Computed values

AlTi2TaB8 in P6/mmm was studied in AM05, where its DOS within ~0.4 eV of EF equals 0.205 states/eV per atom.

Within GGA-PBEsol, Pt3Ru6Nb2Ta in C2/m is found to have a DOS within ~0.4 eV of EF of 0.729 states/eV per atom, a Voigt–Reuss–Hill shear modulus of 175.5 GPa, a Young's modulus (Voigt–Reuss–Hill average) of 441.5 GPa, a maximum zone-centre phonon frequency ω_max of the modelled cell of 235.3 cm^-1, a mixing enthalpy with respect to P4/mmm NbRu2Pt and P4/mmm TaRu2Pt of 0.007 meV per atom and a Hill-averaged Poisson ratio of 0.258.